First-principles data

monoclinic AgAu₆Ti [C2/m] was studied in SevenNet-l3i5 (machine-learned potential), where its lowest ω_opt(Γ) (< 0 if imaginary) equals 42.34 cm⁻¹.

orthorhombic Al₅AuMoTa [Pmm2] (+1% biaxial strain in the (100) plane, other dimensions held) was studied in CHGNet 0.3.0 (machine-learned potential) (remark: doubtful: it relaxed to a cell whose proportions differ from the given one's by over 8%), where its strain energy E_s equals 2.429 meV atom⁻¹ and its avg. in-plane stress (+ = tension) equals 2.320 GPa.